{"formula": "YPtSb", "sg": "F-43m", "case": "Co substituting for Pt, 1 in 16", "xc": "DFT (PBEsol)", "lattice parameter a [Å]": 6.515, "average of the 8 shortest interatomic distances from the doping site [Å]": 2.737, "ΔV_atom/V_atom [%]": -0.662}